{"compound": "Ca2PdCu4As3", "space_group": "P-4m2", "method": "r2SCAN", "ρλ product along the least favorable axis [×10⁻¹⁶ Ω m²]": 67.4}
{"compound": "Mg2RhZn", "space_group": "Pm", "method": "r2SCAN", "ρλ product along the least favorable axis [×10⁻¹⁶ Ω m²]": 26.6}
{"compound": "PrAu2Al2", "space_group": "P4/nmm", "method": "r2SCAN", "ρλ product along the least favorable axis [×10⁻¹⁶ Ω m²]": 19.8}
{"compound": "Ag6Zn3In", "space_group": "No. 11", "method": "r2SCAN", "ρλ product along the least favorable axis [×10⁻¹⁶ Ω m²]": 13.0}
{"compound": "Mg2CuAuAs2", "space_group": "No. 6", "method": "r2SCAN", "ρλ product along the least favorable axis [×10⁻¹⁶ Ω m²]": 515}
{"compound": "WCrIr6", "space_group": "No. 187", "method": "r2SCAN", "ρλ product along the least favorable axis [×10⁻¹⁶ Ω m²]": 11.8, "charge-current spin polarization Pj [%]": 18}
{"compound": "Au4Al", "space_group": "Cmmm", "method": "r2SCAN", "ρλ product along the least favorable axis [×10⁻¹⁶ Ω m²]": 11.9}
{"compound": "Pd5BiSe", "space_group": "No. 123", "method": "r2SCAN", "ρλ product along the least favorable axis [×10⁻¹⁶ Ω m²]": 16.0}
{"compound": "La2MgSnN", "space_group": "No. 123", "method": "r2SCAN", "ρλ product along the least favorable axis [×10⁻¹⁶ Ω m²]": 21.3}
{"compound": "Ca8Ir2Pd", "space_group": "Cm", "method": "r2SCAN", "ρλ product along the least favorable axis [×10⁻¹⁶ Ω m²]": 36.5}
{"compound": "MnFe6Ge", "space_group": "P-6m2", "method": "r2SCAN", "ρλ product along the least favorable axis [×10⁻¹⁶ Ω m²]": 20.1, "charge-current spin polarization Pj [%]": 52}
{"compound": "Hf12InAl3", "space_group": "No. 123", "method": "r2SCAN", "ρλ product along the least favorable axis [×10⁻¹⁶ Ω m²]": 18.0}
{"compound": "Mg2Rh5B4", "space_group": "No. 69", "method": "r2SCAN", "ρλ product along the least favorable axis [×10⁻¹⁶ Ω m²]": 21.7}
{"compound": "BaSr2As6", "space_group": "No. 65", "method": "r²SCAN+rVV10", "ρλ product along the least favorable axis [×10⁻¹⁶ Ω m²]": 40.7}
{"compound": "V3CSb", "space_group": "Cmcm", "method": "r2SCAN", "ρλ product along the least favorable axis [×10⁻¹⁶ Ω m²]": 76.0}
{"compound": "MgGa2P2", "space_group": "No. 194", "method": "r2SCAN", "ρλ product along the least favorable axis [×10⁻¹⁶ Ω m²]": 164}
{"compound": "Ag2AuBi", "space_group": "Cmcm", "method": "r2SCAN", "ρλ product along the least favorable axis [×10⁻¹⁶ Ω m²]": 17.0}
{"compound": "ScMgZn11", "space_group": "No. 12", "method": "r2SCAN", "ρλ product along the least favorable axis [×10⁻¹⁶ Ω m²]": 21.9}
{"compound": "TbAuIn", "space_group": "P-62m", "method": "r2SCAN", "ρλ product along the least favorable axis [×10⁻¹⁶ Ω m²]": 75.0}
{"compound": "Pd6AuBi3", "space_group": "No. 12", "method": "r2SCAN", "ρλ product along the least favorable axis [×10⁻¹⁶ Ω m²]": 20.6}
{"compound": "Zr4Ni3As8", "space_group": "No. 115", "method": "r2SCAN", "ρλ product along the least favorable axis [×10⁻¹⁶ Ω m²]": 60.6}
{"compound": "ScHf2Ag", "space_group": "No. 51", "method": "r2SCAN", "ρλ product along the least favorable axis [×10⁻¹⁶ Ω m²]": 25.2}
{"compound": "BaPdPt2Si2", "space_group": "No. 164", "method": "r2SCAN", "ρλ product along the least favorable axis [×10⁻¹⁶ Ω m²]": 73.9}
{"compound": "Ti3Ni4Ge2Si2", "space_group": "Immm", "method": "r2SCAN", "ρλ product along the least favorable axis [×10⁻¹⁶ Ω m²]": 217}
{"compound": "La2CoNi3As4", "space_group": "No. 115", "method": "r2SCAN", "ρλ product along the least favorable axis [×10⁻¹⁶ Ω m²]": 45.4, "charge-current spin polarization Pj [%]": 30}
{"compound": "Y6AuS5", "space_group": "C2/m", "method": "r2SCAN", "ρλ product along the least favorable axis [×10⁻¹⁶ Ω m²]": 41.8}
{"compound": "ScIr6Si4", "space_group": "No. 187", "method": "r2SCAN", "ρλ product along the least favorable axis [×10⁻¹⁶ Ω m²]": 34.5}
{"compound": "BaSc2Bi2O", "space_group": "No. 123", "method": "r²SCAN+rVV10", "ρλ product along the least favorable axis [×10⁻¹⁶ Ω m²]": 94.6}
{"compound": "Sc2Pd3Au3", "space_group": "No. 155", "method": "r2SCAN", "ρλ product along the least favorable axis [×10⁻¹⁶ Ω m²]": 16.1}
{"compound": "LaSc2Zn6", "space_group": "P6/mmm", "method": "r2SCAN", "ρλ product along the least favorable axis [×10⁻¹⁶ Ω m²]": 20.9, "charge-current spin polarization Pj [%]": -2}
{"compound": "Y3SbS", "space_group": "No. 62", "method": "r²SCAN+rVV10", "ρλ product along the least favorable axis [×10⁻¹⁶ Ω m²]": 106, "charge-current spin polarization Pj [%]": 25}
{"compound": "CaNi5As3", "space_group": "No. 63", "method": "r2SCAN", "ρλ product along the least favorable axis [×10⁻¹⁶ Ω m²]": 32.3}